Crystal	System	Method	Remark	Result
free-standing (101) slab of polar orthorhombic (Pca21) HfO2 with 4 cation layers	c as polar axis, F⁻ bound to the positive polar surface and F on O sites of the negative one, areal density 1 per 36 Å² each	one-shot HSE06 on r²SCAN+rVV10 orbitals and geometries	not checked against measurements	E_surf (mean of both faces, relative to the crystal and free HF and H2O at 0 K) 0.99 J m-2; excess energy over the bulk monoclinic (P21/c) polymorph and free HF and H2O molecules at 0 K 636.3 meV per cation; bulk energy of the parent phase with respect to monoclinic P21/c bulk 71.9 meV per cation; energy of reaction of HF with the clean slab to give surface charges and H2O, per charge pair (negative if downhill) -3.628 eV; ionization energy shift with respect to the bare film (referenced to the bulk band edge, average of both faces) 1.14 eV
substrate-free ZrO2 film 6 cation layers thick, cut parallel to the (001) plane of the tetragonal P42/nmc crystal	2 O replaced with 2 NH per face per 26 Å² surface unit cell, indices based on a 3.6 × 3.6 × 5.2 Å unit cell	r²SCAN on r²SCAN+rVV10 geometries	not checked against measurements	E_surf (mean of both faces, relative to the crystal and free NH3 and H2O at 0 K) 2.86 J m-2; excess energy over the bulk monoclinic (P21/c) polymorph and free NH3 and H2O molecules at 0 K 849.0 meV per cation; bulk energy of the parent phase with respect to monoclinic P21/c bulk 79.8 meV per cation; E(products) − E(reactants) per O replaced by NH when the bare slab reacts with NH3 and liberates H2O 1.191 eV